Calculated properties

formula & symmetry & case & method & remark & m$_{e}$* [m0] \\
\hline
antifluorite Li2Se & Fm-3m & at 8 GPa & r2SCAN+SOC & - & 0.35 \\
Na$_{2}$HI & P4/mmm, tetragonal & - & DFT-PBEsol & doubtful & 0.41 \\